First-principles data

Calculations on L12 TiCo3 (+1.6% uniaxial strain along [111]) with PBEsol yield an average Fermi velocity of 2.400 10⁵ m/s, a maximum local spin moment of 1.120 Bohr magnetons, an E(ε) − E(0) of 2.845 meV/atom and a σ (uniaxial, tension positive) of 5.242 GPa.
Calculations on Cu2HgSiSe4 (space group No. 121) with PBEsol yield a volume of 22.0 Å3/atom.